We ran HSE on rhombohedral HgGa4P4Te [R3m] ((0001) in-plane biaxial strain of -1.2%) and found that its calculated direct gap Eg,dir is 0.386 eV, its ΔE vs. the undeformed cell is 3.343 meV/atom and its average in-plane normal stress (+ tensile, − compressive) is -2.010 GPa.
We ran HSE12+SOC on orthorhombic TiWC [Pmn21] and found that its calculated E_gap is 0.00 eV.
We ran r²SCAN on BaCaCu4In2 [Pmm2] and found that its volume per atom is 21.5 Å^3/atom.
When rutile VO2 [P42/mnm] ((110) in-plane biaxial strain of +0.75%) is calculated with HSE (remark: doubtful: the result may have an error that comes from the set-up or the analysis), the lowest zone-centre optic mode frequency (negative when imaginary) is -217.9 cm^-1.